Relaxed structures from a DFT study of the reaction C8H17S* + H2O → OctSH + OH* at a full inhibitor layer of 1-octanethiol (bound by OctSH → C8H17S* + ½ H2; 6.1 per nm²) on bare Cu(111)

They can include metastable forms and reference structures, such as a clean host or a free molecule. Learned potentials proposed many of the starting structures, and made any amorphous part.

A slab (C72Cu108H155OS9), relaxed in r2SCAN+rVV10 with the first 54 atoms held:
345
Lattice="13.0813 0 0 -6.5407 11.3288 0 0 0 35" pbc="T T F"
Cu 2.907 0 6
Cu 7.267 0 6
Cu 11.628 0 6
Cu 0.727 1.259 6
Cu 5.087 1.259 6
Cu 9.448 1.259 6
Cu -1.454 2.518 6
Cu 2.907 2.518 6
Cu 7.267 2.518 6
Cu 0.727 3.776 6
Cu 5.087 3.776 6
Cu 9.448 3.776 6
Cu -1.454 5.035 6
Cu 2.907 5.035 6
Cu 7.267 5.035 6
Cu -3.634 6.294 6
Cu 0.727 6.294 6
Cu 5.087 6.294 6
Cu -1.454 7.553 6
Cu 2.907 7.553 6
Cu 7.267 7.553 6
Cu -3.634 8.811 6
Cu 0.727 8.811 6
Cu 5.087 8.811 6
Cu -5.814 10.07 6
Cu -1.453 10.07 6
Cu 2.907 10.07 6
Cu 1.454 0 8.055
Cu 5.814 0 8.055
Cu 10.174 0 8.055
Cu -0.727 1.259 8.055
Cu 3.634 1.259 8.055
Cu 7.994 1.259 8.055
Cu 1.454 2.518 8.055
Cu 5.814 2.518 8.055
Cu 10.174 2.518 8.055
Cu -0.727 3.776 8.055
Cu 3.634 3.776 8.055
Cu 7.994 3.776 8.055
Cu -2.907 5.035 8.055
Cu 1.454 5.035 8.055
Cu 5.814 5.035 8.055
Cu -0.727 6.294 8.055
Cu 3.634 6.294 8.055
Cu 7.994 6.294 8.055
Cu -2.907 7.553 8.055
Cu 1.454 7.553 8.055
Cu 5.814 7.553 8.055
Cu -5.087 8.811 8.055
Cu -0.727 8.811 8.055
Cu 3.634 8.811 8.055
Cu -2.907 10.07 8.055
Cu 1.454 10.07 8.055
Cu 5.814 10.07 8.055
Cu 6.535 1.243 10.127
Cu 10.902 1.244 10.129
Cu 2.168 1.261 10.113
Cu -0.004 2.523 10.086
Cu 4.358 2.49 10.116
Cu 8.721 2.508 10.091
Cu 6.547 3.75 10.085
Cu 2.176 3.763 10.092
Cu 10.9 3.751 10.099
Cu -0.015 5.037 10.146
Cu 4.346 5.019 10.124
Cu 8.704 5.015 10.138
Cu -2.195 6.278 10.074
Cu 2.168 6.296 10.109
Cu 6.54 6.285 10.1
Cu -0.003 7.536 10.085
Cu 4.364 7.527 10.098
Cu 8.721 7.532 10.096
Cu -2.188 8.819 10.146
Cu 2.184 8.8 10.117
Cu 6.533 8.797 10.137
Cu -4.37 10.061 10.077
Cu -0.012 10.07 10.124
Cu 4.368 10.068 10.097
Cu -2.176 11.293 10.102
Cu 2.178 11.304 10.094
Cu 6.542 11.308 10.09
Cu 2.874 0.013 12.081
Cu 9.496 1.246 12.124
Cu 0.744 1.267 12.126
Cu 7.277 2.521 12.148
Cu 0.719 3.747 12.136
Cu 5.102 3.683 12.11
Cu 2.905 5.031 12.137
Cu 5.096 6.302 12.147
Cu 9.423 6.319 12.143
Cu -1.52 7.494 12.08
Cu -3.646 8.825 12.143
Cu 0.786 8.834 12.111
Cu -5.8 10.107 12.147
Cu 2.949 10.109 12.142
Cu 5.103 1.205 12.161
Cu -1.429 2.546 12.152
Cu 2.901 2.53 12.154
Cu 9.448 3.698 12.152
Cu -1.474 5.025 12.153
Cu 7.257 5.003 12.156
Cu 0.686 6.394 12.191
Cu 2.931 7.493 12.151
Cu 7.264 7.486 12.156
Cu 5.105 8.792 12.153
Cu 0.771 11.286 12.164
Cu 5.122 11.275 12.16
Cu -1.426 10.052 12.3
S -0.669 1.221 13.932
S 8.121 1.236 13.934
S 5.692 4.944 13.934
S 10.079 4.984 13.917
S 1.408 5.113 13.889
S -0.493 8.427 13.89
S 7.961 8.734 13.924
S 3.6 8.792 13.926
S 4.304 0.067 14.03
H 3.417 1.798 14.396
O 3.16 2.751 14.4
H 4.01 3.229 14.357
H 1.221 0.287 15.122
H 9.959 0.314 15.188
H 1.178 2.061 15.223
H -3.492 7.535 15.231
C 0.578 1.154 15.308
H 5.774 1.533 15.276
H 9.941 2.081 15.258
H -1.28 3.969 15.267
H 7.455 3.964 15.261
H -1.226 5.738 15.344
H 7.465 5.734 15.349
H 5.291 7.774 15.299
H -3.241 9.292 15.303
H 5.451 9.537 15.278
C 9.321 1.186 15.352
H 3.286 4.79 15.367
C 6.825 4.848 15.395
C -1.889 4.87 15.39
C 2.398 5.41 15.422
H 2.722 6.453 15.383
H 1.181 7.722 15.439
C -3.991 8.498 15.371
C 4.74 8.715 15.385
H 1.057 9.479 15.376
C 5.289 0.582 15.509
C 0.478 8.554 15.452
H -0.466 11.165 15.627
H 1.1 4.108 16.523
C -0.138 1.072 16.641
H 3.688 1.498 16.619
H 9.69 3.971 16.634
H 7.984 0.215 16.718
H 12.327 0.166 16.671
C 4.412 0.683 16.741
C 8.592 1.126 16.679
H -0.838 1.913 16.72
H 7.887 1.963 16.745
H 5.367 3.899 16.653
C -2.725 4.842 16.658
C 6.001 4.795 16.668
C 1.582 5.084 16.657
H 5.314 5.65 16.689
H 9.699 5.719 16.676
H -1.001 7.603 16.688
H 7.556 7.754 16.679
H 3.198 7.999 16.696
C -0.403 8.522 16.684
C -4.791 8.568 16.659
C 3.943 8.8 16.673
H -1.123 9.347 16.653
H -5.375 9.497 16.667
H 3.373 9.737 16.688
H 0.771 5.811 16.77
H -2.719 11.095 16.851
H 1.487 0.233 17.798
H 10.226 0.314 17.839
C 0.803 1.09 17.844
H 1.438 1.985 17.801
H 3.156 4.226 17.848
C 9.522 1.153 17.89
H 5.835 1.824 17.896
H 10.139 2.06 17.866
H -1.226 3.935 17.92
H 7.521 3.93 17.934
C -1.885 4.813 17.93
C 6.851 4.8 17.933
C 2.439 5.055 17.919
H -1.217 5.683 17.946
H 7.507 5.68 17.93
H -3.312 7.601 17.906
H 5.406 7.786 17.89
C -3.926 8.51 17.915
C 4.809 8.706 17.925
H -3.217 9.346 17.91
H 1.04 9.517 17.939
H 5.533 9.531 17.939
C 5.242 0.907 18
H 3.047 5.968 17.976
H 1.142 7.772 17.984
C 0.428 8.605 17.961
H 5.97 0.092 18.098
H 0.999 4.014 19.14
H 8.125 0.192 19.212
H 12.462 0.184 19.178
C 0.032 1.068 19.159
C 8.75 1.094 19.203
H -0.646 1.931 19.19
H 3.735 1.852 19.215
H 8.047 1.937 19.245
H 5.349 3.921 19.202
H 9.688 3.937 19.198
C -2.727 4.809 19.2
C 6.01 4.798 19.203
C 1.618 4.919 19.194
H 5.343 5.671 19.197
H 9.693 5.685 19.2
H -1.036 7.685 19.243
H 7.643 7.704 19.219
H 3.286 7.878 19.199
C -4.751 8.56 19.195
C -0.408 8.586 19.233
C 3.983 8.726 19.205
H -1.106 9.433 19.227
H -5.391 9.452 19.179
H 3.353 9.625 19.219
H 3.745 0.105 19.315
C 4.404 0.983 19.266
H 0.912 5.757 19.257
H 1.572 0.2 20.393
H 10.314 0.252 20.422
C 0.904 1.072 20.407
C 9.626 1.107 20.448
H 1.562 1.951 20.394
H 10.264 2 20.44
H 3.135 4.011 20.425
H 5.472 7.79 20.445
C 5.247 1.049 20.531
H 5.892 1.937 20.497
H -1.231 3.931 20.474
H 7.495 3.923 20.49
C -1.891 4.809 20.473
C 6.842 4.805 20.478
C 2.467 4.882 20.458
H -1.221 5.678 20.467
H 7.518 5.67 20.466
H 3.128 5.759 20.474
H -3.243 7.697 20.468
H 1.135 7.783 20.499
C -3.908 8.57 20.463
C 0.437 8.63 20.498
C 4.825 8.676 20.471
H -3.244 9.445 20.451
H 1.067 9.53 20.483
H 5.506 9.537 20.49
H 5.928 0.189 20.553
H 8.176 0.182 21.744
H 12.51 0.191 21.703
C 0.092 1.066 21.696
C 8.82 1.072 21.74
H -0.574 1.938 21.71
H 0.992 3.968 21.735
C 1.649 4.847 21.741
H 5.362 5.722 21.745
H 3.339 7.78 21.747
C -4.733 8.585 21.743
C 3.998 8.659 21.75
H -5.402 9.456 21.736
H 3.761 0.191 21.825
C 4.422 1.068 21.808
H 3.753 1.939 21.8
H 8.135 1.929 21.765
H 5.33 3.973 21.766
H 9.694 3.953 21.766
C -2.717 4.821 21.752
C 6.01 4.835 21.752
H 0.979 5.717 21.768
H 9.708 5.701 21.755
H -1.023 7.717 21.789
H 7.689 7.707 21.762
C -0.383 8.609 21.781
H -1.07 9.465 21.791
H 3.33 9.529 21.766
H 1.607 0.189 22.942
H 1.605 1.936 22.948
H 10.357 0.213 22.972
C 0.944 1.062 22.958
C 9.681 1.076 22.995
H 10.33 1.96 22.983
H -1.205 3.944 22.999
H 7.499 3.945 23.017
H 3.168 3.958 22.971
C -1.861 4.823 23.012
C 2.508 4.833 22.998
C 6.857 4.834 23.018
H -1.189 5.689 22.988
H 3.175 5.703 22.986
H 7.542 5.689 22.991
H -3.205 7.746 22.999
H 1.16 7.775 23.02
H 5.523 7.783 22.984
C -3.883 8.608 23.006
C 0.474 8.63 23.039
C 4.85 8.648 23.012
H -3.233 9.491 22.983
H 1.114 9.52 23.021
H 5.505 9.528 23.007
H 5.939 0.221 23.069
C 5.267 1.087 23.075
H 5.919 1.968 23.059
C 0.123 1.057 24.24
H 8.234 0.165 24.334
H 12.562 0.173 24.296
C 8.866 1.056 24.281
H -0.529 1.933 24.295
H 8.205 1.925 24.343
H 1.05 3.946 24.339
C -2.673 4.839 24.299
C 1.699 4.825 24.288
C 6.037 4.873 24.299
H 5.414 5.771 24.342
H 3.398 7.736 24.343
C -4.701 8.608 24.289
C -0.34 8.609 24.325
C 4.034 8.625 24.296
H -5.358 9.482 24.337
H 3.801 0.195 24.405
C 4.435 1.085 24.35
H 3.774 1.956 24.392
H 5.369 4.01 24.366
H 9.755 3.964 24.363
H 1.058 5.708 24.357
H 9.771 5.726 24.352
H -0.964 7.712 24.382
H 7.745 7.72 24.353
H -1.007 9.473 24.384
H 3.379 9.498 24.362
H 0.763 1.06 25.126
H 5.066 1.102 25.241
H 9.509 1.062 25.164
H -2.027 4.839 25.179
H 2.347 4.813 25.167
H 6.677 4.868 25.184
H -4.059 8.625 25.173
H 0.304 8.623 25.207
H 4.677 8.622 25.179

A slab (C72Cu108H155OS9), relaxed in r2SCAN+rVV10 with the first 54 atoms held:
345
Lattice="13.0813 0 0 -6.5407 11.3288 0 0 0 35" pbc="T T F"
Cu 2.907 0 6
Cu 7.267 0 6
Cu 11.628 0 6
Cu 0.727 1.259 6
Cu 5.087 1.259 6
Cu 9.448 1.259 6
Cu -1.454 2.518 6
Cu 2.907 2.518 6
Cu 7.267 2.518 6
Cu 0.727 3.776 6
Cu 5.087 3.776 6
Cu 9.448 3.776 6
Cu -1.454 5.035 6
Cu 2.907 5.035 6
Cu 7.267 5.035 6
Cu -3.634 6.294 6
Cu 0.727 6.294 6
Cu 5.087 6.294 6
Cu -1.454 7.553 6
Cu 2.907 7.553 6
Cu 7.267 7.553 6
Cu -3.634 8.811 6
Cu 0.727 8.811 6
Cu 5.087 8.811 6
Cu -5.814 10.07 6
Cu -1.453 10.07 6
Cu 2.907 10.07 6
Cu 1.454 0 8.055
Cu 5.814 0 8.055
Cu 10.174 0 8.055
Cu -0.727 1.259 8.055
Cu 3.634 1.259 8.055
Cu 7.994 1.259 8.055
Cu 1.454 2.518 8.055
Cu 5.814 2.518 8.055
Cu 10.174 2.518 8.055
Cu -0.727 3.776 8.055
Cu 3.634 3.776 8.055
Cu 7.994 3.776 8.055
Cu -2.907 5.035 8.055
Cu 1.454 5.035 8.055
Cu 5.814 5.035 8.055
Cu -0.727 6.294 8.055
Cu 3.634 6.294 8.055
Cu 7.994 6.294 8.055
Cu -2.907 7.553 8.055
Cu 1.454 7.553 8.055
Cu 5.814 7.553 8.055
Cu -5.087 8.811 8.055
Cu -0.727 8.811 8.055
Cu 3.634 8.811 8.055
Cu -2.907 10.07 8.055
Cu 1.454 10.07 8.055
Cu 5.814 10.07 8.055
Cu 6.538 1.244 10.12
Cu 10.898 1.245 10.132
Cu 2.168 1.257 10.123
Cu -0.008 2.515 10.077
Cu 4.361 2.488 10.111
Cu 8.721 2.51 10.091
Cu 6.546 3.75 10.086
Cu 10.899 3.75 10.099
Cu 2.186 3.753 10.097
Cu -0.018 5.039 10.132
Cu 4.343 5.02 10.126
Cu 8.702 5.017 10.139
Cu -2.199 6.276 10.069
Cu 2.17 6.295 10.107
Cu 6.539 6.285 10.1
Cu -0.003 7.533 10.085
Cu 4.367 7.527 10.099
Cu 8.722 7.535 10.095
Cu -2.192 8.826 10.141
Cu 2.188 8.802 10.11
Cu 6.535 8.8 10.133
Cu -4.367 10.072 10.088
Cu -0.015 10.066 10.129
Cu 4.37 10.068 10.095
Cu -2.177 11.286 10.116
Cu 2.178 11.306 10.093
Cu 6.543 11.31 10.094
Cu 2.87 0.021 12.121
Cu 5.12 1.198 12.142
Cu 0.735 1.283 12.138
Cu 9.486 1.254 12.131
Cu 5.1 3.687 12.106
Cu 0.72 3.757 12.093
Cu 2.89 5.033 12.143
Cu 9.42 6.325 12.147
Cu -1.534 7.508 12.057
Cu 2.936 7.5 12.145
Cu 7.261 7.487 12.147
Cu -3.653 8.83 12.143
Cu 0.803 8.815 12.102
Cu -5.804 10.12 12.149
Cu 2.947 10.118 12.136
Cu 2.927 2.502 12.178
Cu 7.279 2.531 12.15
Cu -1.432 2.559 12.156
Cu 9.448 3.712 12.151
Cu -1.473 5.035 12.15
Cu 7.25 5.007 12.156
Cu 5.091 6.303 12.153
Cu 0.69 6.366 12.185
Cu 5.107 8.796 12.152
Cu 0.771 11.28 12.153
Cu 5.115 11.284 12.156
Cu -1.396 10.01 12.379
S -0.709 1.234 13.935
S 8.074 1.266 13.93
S 5.668 4.969 13.943
S 10.077 5.013 13.922
S -0.434 8.38 13.896
S 3.607 8.838 13.921
S 7.921 8.754 13.914
S 4.264 0.115 13.957
S 1.399 5.166 13.968
O 3.157 2.807 14.399
H 3.982 3.33 14.392
H 2.453 3.493 14.359
H 5.463 1.86 15.146
H 1.128 0.283 15.19
H 9.93 0.488 15.247
H 1.151 2.049 15.24
H 9.842 2.254 15.228
C 0.509 1.175 15.334
H -1.27 4.087 15.316
H 7.448 4.088 15.311
H -1.236 5.859 15.313
H 7.454 5.86 15.287
H 2.591 6.757 15.324
H -3.5 7.659 15.27
H -3.307 9.424 15.28
H 5.416 9.697 15.262
H 0.774 9.95 15.259
C 5.101 0.869 15.425
C 9.256 1.341 15.358
C -1.888 4.985 15.398
C 6.818 4.977 15.394
H 3.322 5.166 15.434
H 5.303 7.934 15.364
C -4.031 8.609 15.373
C 0.411 8.934 15.44
C 4.725 8.862 15.4
C 2.369 5.698 15.454
H 1.284 8.288 15.528
H 5.979 0.244 15.589
H 3.455 1.679 16.536
H 1.084 4.417 16.604
H -5.442 9.617 16.634
H -1.251 9.598 16.638
H 12.214 0.282 16.718
H 7.898 0.406 16.726
C 4.22 0.909 16.658
C -0.235 1.175 16.655
C 8.508 1.314 16.676
H -0.92 2.03 16.678
H 7.802 2.152 16.714
H 5.336 4.128 16.692
H 9.685 4.139 16.672
C -2.722 5.003 16.667
C 6.005 4.999 16.676
C 1.583 5.389 16.714
H -3.371 5.886 16.662
H 5.352 5.88 16.676
H -1.004 7.865 16.653
H 7.521 7.872 16.691
H 3.172 8.178 16.713
C -4.841 8.699 16.654
C -0.475 8.826 16.665
C 3.912 8.983 16.676
H 3.337 9.916 16.658
H 0.78 6.125 16.833
H -2.853 11.286 16.765
H 1.318 2.136 17.804
H 5.629 2.091 17.796
H 1.379 0.386 17.859
H 10.121 0.515 17.869
C 0.688 1.239 17.869
C 5.057 1.161 17.911
C 9.423 1.36 17.898
H 10.047 2.262 17.865
H -1.219 4.122 17.941
H 7.506 4.114 17.947
H 3.166 4.518 17.877
C -1.876 5.002 17.936
C 6.862 5.003 17.936
H -1.207 5.871 17.931
H 7.542 5.864 17.917
H -3.352 7.794 17.933
H 5.357 7.997 17.933
C -3.985 8.69 17.917
C 0.343 8.937 17.949
C 4.76 8.918 17.941
H -3.294 9.54 17.897
H 5.485 9.741 17.95
H 0.921 9.87 17.942
H 5.806 0.365 18.005
C 2.457 5.352 17.962
H 3.071 6.26 18.019
H 1.089 8.132 17.966
H 3.588 0.341 19.248
H 8.001 0.433 19.218
H 12.336 0.372 19.217
C 4.238 1.225 19.192
C -0.093 1.255 19.178
C 8.638 1.327 19.203
H -0.771 2.119 19.182
H 3.561 2.088 19.155
H 7.944 2.178 19.229
H 5.338 4.185 19.217
H 9.693 4.157 19.219
H 1.013 4.312 19.173
C -2.713 5.023 19.209
C 6.025 5.042 19.209
C 1.643 5.21 19.239
H -3.366 5.905 19.2
H 5.385 5.934 19.196
H 7.583 7.889 19.224
H -1.097 7.951 19.208
H 3.212 8.121 19.206
C -4.82 8.752 19.19
C -0.495 8.869 19.218
C 3.918 8.962 19.21
H -5.47 9.637 19.155
H -1.215 9.697 19.227
H 3.296 9.867 19.207
H 0.946 6.055 19.315
H 1.451 0.425 20.427
H 10.187 0.484 20.439
C 0.776 1.29 20.427
C 5.099 1.294 20.447
H 1.426 2.175 20.399
H 5.742 2.183 20.404
H 10.149 2.231 20.445
H -3.334 9.675 20.443
H 5.783 0.435 20.46
C 9.505 1.343 20.454
H -1.221 4.146 20.488
H 7.494 4.138 20.494
H 3.145 4.26 20.455
C -1.874 5.029 20.479
C 6.86 5.033 20.482
C 2.494 5.144 20.498
H -1.198 5.893 20.464
H 7.553 5.884 20.468
H 3.171 6.008 20.524
H -3.309 7.928 20.484
H 5.39 8.027 20.47
H 1.056 8.073 20.48
C -3.986 8.792 20.463
C 0.346 8.911 20.486
C 4.745 8.916 20.487
H 0.965 9.818 20.483
H 5.429 9.774 20.509
H 8.04 0.437 21.745
H 12.385 0.423 21.736
C -0.034 1.298 21.717
C 4.293 1.312 21.737
C 8.692 1.321 21.741
H -0.701 2.171 21.724
H 3.625 2.183 21.741
C -4.818 8.812 21.739
H -5.493 9.677 21.723
H 3.632 0.435 21.763
H 8.012 2.184 21.758
H 1.003 4.242 21.765
H 5.334 4.23 21.772
H 9.7 4.2 21.777
C -2.698 5.059 21.759
C 1.674 5.111 21.78
C 6.03 5.079 21.758
H -3.343 5.948 21.758
H 1.017 5.99 21.811
H 5.4 5.978 21.753
H 7.611 7.929 21.763
H -1.101 7.964 21.768
H 3.247 8.028 21.753
C -0.475 8.866 21.767
C 3.907 8.905 21.758
H -1.175 9.711 21.783
H 3.24 9.777 21.766
H 1.487 0.434 22.963
H 5.827 0.459 22.975
H 10.215 0.458 22.986
C 0.824 1.307 22.976
C 5.157 1.327 22.991
C 9.545 1.325 23.002
H 1.485 2.181 22.955
H 5.813 2.206 22.966
H 10.199 2.204 22.991
H -1.197 4.17 23.011
H 3.175 4.189 23.009
H 7.513 4.164 23.014
C -1.844 5.056 23.02
C 2.529 5.075 23.039
C 6.88 5.06 23.022
H -1.163 5.915 22.994
H 3.21 5.934 23.034
H 7.574 5.908 23
H -3.285 7.998 23.004
H 1.073 8.041 23.008
H 5.423 8.032 23.005
C -3.971 8.853 23.004
C 0.38 8.891 23.027
C 4.75 8.898 23.026
H -3.331 9.743 22.977
H 1.014 9.786 23.011
H 5.405 9.777 23.024
H 3.71 0.44 24.344
H 8.083 0.428 24.335
H 12.445 0.43 24.325
C 0.008 1.312 24.261
C 4.348 1.326 24.281
C 8.722 1.313 24.284
H -0.641 2.19 24.315
H 3.693 2.2 24.337
H 8.068 2.188 24.341
C -2.657 5.084 24.306
C 1.714 5.072 24.325
C 6.063 5.098 24.306
C -4.792 8.852 24.286
C -0.434 8.862 24.313
C 3.926 8.876 24.306
H -5.458 9.718 24.328
H 1.052 4.203 24.37
H 5.389 4.239 24.369
H 9.761 4.217 24.372
H -3.284 5.979 24.358
H 1.086 5.965 24.395
H 5.447 6 24.356
H -1.052 7.962 24.369
H 3.292 7.986 24.352
H 7.664 7.957 24.354
H -1.106 9.723 24.373
H 3.269 9.748 24.366
H 0.652 1.319 25.144
H 4.995 1.336 25.16
H 9.36 1.316 25.17
H 2.358 5.047 25.207
H -2.011 5.078 25.187
H 6.706 5.084 25.189
H -4.152 8.88 25.17
H 0.211 8.88 25.195
H 4.564 8.877 25.192
